Compound, System, Theory, Remark, Mean harmonic wavenumber weighted by IR intensity [1/cm]
α-cristobalite SiO2(101) with 4.9 single silanols per nm², "band of the Si-O stretch of OH bonded to Si (mixed with the bend of OH bonded to Si; motion of the slab's own bonds; 5 modes per cell) at the reacting site before the step O-SiMe3* + Sn(NMe2)4 → O-Sn(NMe2)3* + SiMe3(NMe2) (earlier: SiMe3(NMe2) binds at O-H and loses NMe2 as HNMe2), 1.6 nm² cell", rev-vdW-DF2, such values missed their lab check in r2SCAN+rVV10, 899